lithium yttrium scandium sulfide Li$_{2}$YScS$_{4}$ (P2/m), keeping the Li$_{2}$YScSe$_{4}$ lattice by LMBJ -> calculated band gap 2.7 eV
Si$_{2}$PN$_{3}$ (P2$_{1}$) by DFT-PBEsol -> calculated band gap 1.8 eV
CaLaAuSSe$_{2}$ (Cmcm) by DFT-r2SCAN -> calculated band gap 1.5 eV
YScAl4N6 (Pm) by HSEsol -> calculated band gap 2.4 eV
Ca2UAs2O10 (C2/m) by ωB97X -> calculated band gap 9.6 eV
C6H4F4Cl2N2 (P-1) by DD-r²SCANH -> calculated band gap 7.3 eV
Ni-Pt compound NiPt$_{3}$ (P4/mmm) by WC (remark: not the ground state) -> calculated band gap 0.0 eV
Ca2Au4Zn3Ga (P-4m2), -4.5% uniaxial strain along [110], other dimensions held by MS-B86bl -> calculated band gap 0.0 eV